PBEsol gives TiMo3S6Te2 (space group P3m1, no. 156) (remark: doubtful: it includes the strain energy of another functional's geometry) a ΔE_f of -0.80 eV/atom.
PET-MAD-S 1.6 (machine-learned potential) gives AuBiTe2 (space group R-3m, no. 166) a ΔE_f of -0.08 eV/atom.
r²SCAN gives MgHgTeSe (space group Cm, no. 8) a ΔE_f of -0.74 eV/atom.
PBEsol gives TiMo2Pt (space group Ama2, no. 40) a ΔE_f of -0.38 eV/atom.
RPA@r2SCAN gives VPdS2 (space group P-6m2, no. 187) (remark: doubtful: it includes the strain energy of another functional's geometry) a ΔE_f of -0.83 eV/atom.
rVV10 gives Sn3TiS2Se3 (space group P3m1) a ΔE_f of -0.43 eV/atom.
r2SCAN+rVV10 predicts that LiHfPtGa (space group F-43m) has a ΔE_f of -0.91 eV/atom.
MACE-MPA-0 (machine-learned potential) gives TiRuIrPt (space group Pmmm, no. 47) a ΔE_f of -0.64 eV/atom.
PBEsol gives RuNiAl2 (space group Fm-3m, no. 225) a ΔE_f of -0.68 eV/atom.
vdW-DF-cx predicts that LiIrS2 (space group R-3m, no. 166) has a ΔE_f of -0.82 eV/atom.
r²SCAN gives Si2GeC (space group Cm, no. 8) a ΔE_f of 0.30 eV/atom.
MACE-MPA-0 (machine-learned potential) predicts that HgInSe (space group P-6m2, no. 187) has a ΔE_f of -0.30 eV/atom.
r2SCAN-L gives ZnFeSb (space group P4/nmm, no. 129) (remark: doubtful: it includes the strain energy of another functional's geometry) a ΔE_f of 0.08 eV/atom.
r2SCAN+D3(BJ)+SOC gives BaRh2Sb2 (space group I4/mmm, no. 139) a ΔE_f of -0.76 eV/atom.
r²SCAN predicts that Cu2HgSiSeS3 (space group Cm, no. 8) has a ΔE_f of -0.47 eV/atom.
PET-OMat-S (machine-learned potential) predicts that CaMgS2 (space group R-3m, no. 166) has a ΔE_f of -1.77 eV/atom.
MACE-MPA-0 (machine-learned potential) predicts that LaYPt2 (space group Amm2, no. 38) has a ΔE_f of -1.22 eV/atom.
r2SCAN+D3(BJ)-ATM gives RbMgSbI6 (space group P312, no. 149) a ΔE_f of -1.18 eV/atom.
rev-vdW-DF2 gives InGa3Ge4O14 (space group R-3m) (remark: doubtful: it includes the strain energy of another functional's geometry) a ΔE_f of -1.69 eV/atom.
HSE06 gives TlIn4I4Br (space group Immm, no. 71) a ΔE_f of -0.65 eV/atom.
HSE06 gives Y2Se3 (space group R-3c, no. 167) a ΔE_f of -2.14 eV/atom.
vdW-DF3-opt2 predicts that ordered In0.8Ga0.2N (space group Imm2, no. 44) (remark: doubtful: it includes the strain energy of another functional's geometry) has a ΔE_f of -0.12 eV/atom.
WC gives TlHBr (space group Immm) a ΔE_f of -0.61 eV/atom.
r2SCAN+rVV10 predicts that HgPbF6 (space group R-3) has a ΔE_f of -1.93 eV/atom.
PBEsol predicts that Mg2CdSnS4 (space group R3m, no. 160) has a ΔE_f of -0.97 eV/atom.
HSE06 gives LaCuO2 (space group Pmma) a ΔE_f of -2.15 eV/atom.
HSE06+D3(BJ) gives BiSb3Se4Te2 (space group Cm, no. 8) a ΔE_f of -0.26 eV/atom.
r²SCAN predicts that Na2SnZrSe2S2 (space group P2/m, no. 10) has a ΔE_f of -1.30 eV/atom.
optB86b-vdW gives BaOs2O6 (space group P-31m, no. 162) a ΔE_f of -1.62 eV/atom.
optB88-vdW predicts that Lu2S2Se (space group Immm) has a ΔE_f of -2.12 eV/atom.
LDA gives LiBO2 (space group I-42d, no. 122) a ΔE_f of -2.83 eV/atom. In the lab, LiBO2 (P21/c) shows a formation enthalpy of -246 kcal/mol, or -2.667 eV/atom (polycrystal, 298 K, solution calorimetry).
HSE06 gives ZrV3Co2 (space group Fmm2, no. 42) a ΔE_f of 0.13 eV/atom.